Simulation summary

PBEsol run on Ba3Ga2Si4 (C2/m), (110) surface, 7.9 Å film finished: γ_surf = 0.76 J/m2
LDA run on monoclinic LiTlZnSe2 (No. 12), (0 1 0) surface, 8.3-Å-thick slab finished: ionization energy = 5.20 eV
PBEsol run on Ir8Rh, slab cut parallel to the (100) plane, ~8 Å thick ({110} of the parent cubic lattice), outermost Ir replaced by Ni finished: average DOS within approximately ±0.2 eV of the Fermi level = 1.494 states/eV per atom, spin polarization near E_F = -5.72 %, largest atomic spin magnetic moment = 0.438 Bohr magnetons
r2SCAN run on tetragonal Cu6TaNbSe8 (No. 119), Sb_Se (next to 3 Cu and 1 Ta), 1 of 16 replaced finished: a = 8.022 angstrom, c lattice constant = 11.38 angstrom, ⟨d_NN⟩ (dopant site, 4-fold coordination) = 2.615 angstrom, change in average atomic volume = 0.733 %
r2SCAN run on cubic TiMnIrZn (No. 216) finished: calculated band gap E_g = 0.00 eV
r2SCAN run on rhombohedral BaSrTl2I6 (No. 146), Te_I (site 1 of 2), 8.33% Te doping finished: calculated largest eigenvalue gap in the neighborhood of the Fermi level = 2.796 eV, calculated highest occupied to lowest unoccupied eigenvalue gap = 0.496 eV
HSE06 run on monoclinic In2Au2Sn (No. 11), (0 1 0) surface, 4.7-Å-thick slab (remark: doubtful: it includes the strain energy of another functional's geometry) finished: γ_surf = 0.64 J/m2
HSE06 run on monoclinic Sn2Ge3Te5 (No. 8), (0 1 0) surface, 6.4-Å-thick slab finished: ionization energy = 4.72 eV